Computed values

amorphous GaZnO_x (Ga/Zn = 2/1), Zn atom (bonded to 4 O at 1.91 to 2.05 Å), melt-quench model no. 6, without defects by LAK on r2SCAN geometries (remark: such values missed their lab check; a learned potential made the glass) => quadrupole coupling C_Q of ⁶⁷Zn 22.7 MHz
amorphous In-Ga-Zn oxide (In:Ga:Zn = 1:3:2), O atom (bonded to 1 Ga and 2 Zn; 2.60 Å from the defect) at interstitial H (charge -1; as a hydroxyl; nearest metals Ga at 2.4 Å, Ga at 2.7 Å, Ga at 2.7 Å, Zn at 2.7 Å and Zn at 2.7 Å) by DFT (r2SCAN) (remark: such values missed their lab check; a learned potential made the glass; metals trap two of the electrons, and in HSE06 such forms are almost never as stable as charge +1; includes a lasting rearrangement of the glass) => quadrupole coupling C_Q of ¹⁷O 4.90 MHz, field-gradient asymmetry η 0.44
hydroxylated monoclinic HfO2(001) surface (7.6 bridging OH/nm²), O atom (bonded to C) of intact adsorbed CO, surface coverage 0.95 nm⁻² by r2SCAN on r2SCAN+rVV10 geometries => Bader charge of O (ground state) -1.13 e
amorphous SiO2 with 4.1×10¹⁴ F atoms/cm², etch step (*O)SiF3 + CF3(g) → *O• + SiF3(CF3)(g) (CF3• breaking the last Si-O back bond, from the Si side; once the site has reacted with 2 HF), site with one Si atom initially bonded to three F (1.56, 1.57, 1.57 Å) and one O (1.60 Å), 1.45 nm² surface cell by HSE06-D3(BJ)//r2SCAN+rVV10 (remark: not checked against measurements; one patch of a glass that a learned potential made; one site of one small amorphous model; the surface is metastable, as it has a lower form) => adsorption energy before reaction (negative if bound) -0.13 eV, reaction energy (from the separated reactants to the separated products, at the best site found) 2.85 eV
added Ti atom in a-Si4O5N2, electron chemical potential at midgap by r2SCAN+rVV10 on r2SCAN geometries (remark: not checked against measurements; a learned potential made the glass; no lower charge was tried) => most stable charge state 0.00 e
[Cu(C7H6N2)(H2O)5]²⁺(aq) + e⁻ ⇌ [Cu(C7H6N2)(H2O)2]⁺(aq) + 3 H2O, ligand, in any protonation state: benzimidazole by LC-ωPBE-D3(BJ)/SMD//B3LYP-D4 with no outer waters and a literature proton hydration energy (remark: the same calculation in ωB97M-V/SMD missed its lab check; the method's mean absolute error on like measurements is 0.44 V) => standard reduction potential vs SHE 0.95 V
sapphire (alumina), substitutional Li on the Al site (LiAl), spin state with total moment 0 μB for defect charge 0 and 1 μB for defect charge -1 by HISS (remark: such values missed their lab check) => vertical emission energy if radiative (electron capture at charge 0) 1.79 eV, vertical photoionization energy (hole release from charge 0) 7.65 eV
β-Si3N4(0001) with surface densities of 6.0 NH2/nm² and 6.0 NH/nm², etch step (*N)2(*NH)SiF + HF(g) + HF(g) → (*N)(*NH)SiF2 + *NH + HF(g) (HF breaking the Si-N back bond (to *N), with a second HF as the proton's relay), simulation cell with a 1.50 nm² cross-section parallel to the surface by HSE06-D3(BJ)//r2SCAN+rVV10 (remark: r2SCAN+rVV10 missed its lab check on barriers; a barrierless path may exist; a better way to the gas may need less; a higher saddle may lie on the way; the saddle covers only part of the step) => overall barrier (largest rise from any state to a later one, desorption included) 1.77 eV
amorphous In-Ga-Zn oxide (In:Ga:Zn = 3:1:1), O atom (bonded to 1 In, 1 Ga and 2 Zn at 1.97 to 2.14 Å), defect-free, quenched sample 7 by r2SCAN with semicore states (remark: such values missed their lab check; a learned potential made the glass) => quadrupole coupling C_Q of ¹⁷O -1.81 MHz
O vacancy occupied by a single H atom in amorphous In-W-Zn-O (In:W:Zn = 3:1:2), site-averaged by DFT (r2SCAN) (remark: a learned potential made the glass; not checked against measurements) => reaction energy per H of filling the vacancy from H2 gas (negative if favourable) (charge 0 when empty and +1 when filled, Fermi level at the conduction band minimum) -0.04 eV, reaction energy per H of filling the vacancy from H2 gas (negative if favourable) (charge +2 when empty and +1 when filled, Fermi level at the conduction band minimum) -0.57 eV
gaseous AlMe2(OAc), name: (acetato)dimethylaluminium by G0W0@ωB97X-D3(BJ)//ωB97X-D3(BJ) (remark: not checked against measurements) => binding energy of occupied level 2 (counted from the highest, with levels of like energy grouped) 11.3 eV, binding energy of occupied level 3 (counted from the highest, with levels of like energy grouped) 12.1 eV, binding energy of occupied level 4 (counted from the highest, with levels of like energy grouped) 13.5 eV, binding energy of occupied level 5 (counted from the highest, with levels of like energy grouped) 13.7 eV, binding energy of occupied level 6 (counted from the highest, with levels of like energy grouped) 13.8 eV, binding energy of occupied level 7 (counted from the highest, with levels of like energy grouped) 14.6 eV
amorphous GaZnO_x (Ga/Zn = 5/1), Ga atom (bonded to 4 O; 3.88 Å from the defect) at an O vacancy (charge +2; the missing O was bonded to 3 Ga; nearest metals Ga at 2.2 Å, Ga at 2.4 Å, Ga at 2.5 Å, Ga at 2.5 Å and Ga at 2.8 Å) by HSE06 on r2SCAN geometries (remark: such values missed their lab check; a learned potential made the glass; includes a lasting rearrangement of the glass) => quadrupole coupling C_Q of ⁷¹Ga -25.8 MHz